[r²SCAN] Be2B2O5(110) surface (space group Imm2): surface energy = 1.02 J/m2
[r²SCAN] BeGa2ThN4 (space group P3121), (10-12) surface (remark: may be polar): surface energy = 1.61 J/m2